First-principles data

HfTl2Te3 (space group #11) by r2SCAN -> r2SCAN-BTE phonon thermal conductivity at room temperature, maximised over all directions 0.73 W/mK
VAgS2 (space group #194) by r2SCAN -> magnetization M 0.00 μB per atom
In2F3 (space group #12) by r²SCAN+rVV10 -> calculated VBM–CBM gap 1.11 eV
GaAg2BSe4 (space group #82) by DD-r²SCANH with spin-orbit coupling -> DD-r2SCANH minimum direct gap minus fundamental gap 0.01 eV
Zr2ScN3 (space group #164) by r2SCAN -> magnetization M 0.00 μB per atom
Ca3PN (space group Pm-3m) by HSE06 -> calculated VBM–CBM gap 1.61 eV
Pd5GeSb (space group #123) by r²SCAN, with independent particles -> 365 nm k value of the film 2.36, film RI at 365 nm 1.91
VTiB3 (space group #63) by r2SCAN -> density 5.02 g/cm3, E_compound − E_competing phases 21 meV per atom, cohesion energy 6.60 eV/atom, DOS(EF) 0.15 per eV per atom
Cd5OS4 (space group #119) by derived from AMSET without the carriers' screening of phonons (r²SCAN's bands fitted to HSE06's, with spin-orbit coupling), and from the phonons' Boltzmann equation (r²SCAN+rVV10) -> dimensionless figure of merit at 600 K, optimised over electron concentration, with the phonon thermal conductivity scaled from 300 K 0.094
Bi17W3O34 (space group P1) by r²SCAN+U -> formation energy -1.55 eV/atom
Ru2NdB2 (space group #70), (010)-oriented surface by r2SCAN -> work function φ 3.98 eV
AlCdSbTe (space group #160), temperature: 300, mass of: Cd, mass: 21.1 by Boltzmann equation in r²SCAN+rVV10, with Cd's mass set to 21.1 -> directionally averaged κL at room temperature from the r2SCAN phonon BTE with one element's mass altered 11.61 W/mK, lattice thermal conductivity along the most conductive direction at room temperature (BTE, r2SCAN, atomic mass of one element changed) 12.14 W/mK, lattice thermal conductivity along the least conductive direction at room temperature (BTE, r2SCAN, one element's atomic mass modified) 10.54 W/mK, ratio of maximum to minimum directional lattice thermal conductivity at room temperature from the Boltzmann transport equation with r2SCAN and an altered atomic mass for one element 1.15, r2SCAN BTE isotope-pure κph at room temperature, averaged over directions, with one element assigned a different mass 11.91 W/mK, mean phonon Γ/ω at room temperature (r2SCAN BTE, atomic mass of one species altered) 1.14 %